According to r2SCAN on HSE06 geometries, C incorporated on the B sublattice complexed with a H interstitial in zinc-blende BN (charge +1, spin 1/2, about C3v symmetry, nucleus: B with 4 N at 1.53 to 1.57 Å, 2.3 Å from the atom with the most spin, mean of 3 alike) (remark: in a test radical the isotropic part was over 25% off the all-electron value) has an a_iso(¹¹B) of 20.4 MHz and a b(¹¹B) (A∥ = a + 2b) of 2.28 MHz.